{"formula": "CsCl-type MgLa", "xc": "PET-MAD-S 1.6 (machine-learned potential)", "arithmetic mean of the Voigt and Reuss shear moduli [GPa]": 16.34, "E_Hill [GPa]": 42.13, "elastic stiffness constant C11 [GPa]": 41.01, "elastic stiffness constant C12 [GPa]": 29.49, "elastic stiffness constant C44 [GPa]": 31.74, "Poisson's ratio (Hill)": 0.289}
{"formula": "orthorhombic intermetallic NbNiMo4", "sg": "Cmmm, #65", "xc": "DFT (PBEsol)", "bulk modulus [GPa]": 238}
{"formula": "triclinic C7H5NS5", "sg": "P-1, #2", "xc": "rVV10", "remark": "doubtful: the cells may differ in a second way, such as a distortion that only some of them made, so their differences needn't come from the stated change", "harmonic average of the effective mass of holes over crystal directions [m_e]": 1.690}
{"formula": "trigonal intermetallic Mn3NbZn8", "sg": "P3m1, #156", "case": "P = 10 GPa", "xc": "PBEsol+DMFT", "max. long-lived d moment (PM state) [μB]": 3.203, "largest instantaneous d-shell magnetic moment [μB]": 3.394}
{"formula": "tetragonal copper zinc tin sulfide Cu2ZnSnS4", "sg": "I-4, #82", "case": "[110] axis strained by -3.6%, remaining dimensions unchanged", "xc": "revM06", "computed minimum vertical band gap [eV]": 3.211}
{"formula": "tetragonal scandium iron aluminum silicide Sc2FeAl4Si2", "sg": "I4/mmm, #139", "xc": "DFT-LDA", "cell volume per atom [Å^3/atom]": 16}
{"formula": "rhombohedral ordered Sn1.5Si1.5C4", "sg": "R3m, #160", "case": "P = 4.5 GPa", "xc": "r2SCAN meta-GGA", "change in cell volume [%]": -2.413}
{"formula": "Cu2AlBS4", "sg": "Aem2", "xc": "HSE06 hybrid DFT", "density [g cm⁻³]": 3.700, "average nearest-neighbor distance ⟨dNN⟩ [Å]": 2.051, "lattice parameter a [Å]": 7.296, "b [Å]": 7.300, "unit-cell parameter c [Å]": 9.880}
{"formula": "orthorhombic titanium ruthenium nickel silicide TiRuNi3Si3", "sg": "Amm2, #38", "xc": "MACE-MPA-0 (machine-learned potential)", "softest optical mode frequency at q = 0 (negative if unstable) [cm-1]": -38.35}
{"formula": "tetragonal rubidium titanium fluoride Rb2TiF5", "sg": "P4/mmm, #123", "xc": "PBEsol+DMFT", "computed VBM–CBM gap [eV]": 1.7}
{"formula": "tetragonal cesium niobium oxide CsNbO3", "sg": "P4mm, #99", "xc": "DFT (PBEsol)", "arithmetic mean of the Voigt and Reuss shear moduli [GPa]": 31.11, "E_Hill [GPa]": 81.15, "elastic stiffness constant C11 [GPa]": 148.3, "elastic stiffness constant C12 [GPa]": 95.82, "elastic stiffness constant C13 [GPa]": 46.03}
{"formula": "epsilon1-Cu3Ge", "case": "(001) in-plane biaxial strain of +1%", "xc": "r2SCAN meta-GGA", "cell volume per atom [Å^3/atom]": 12}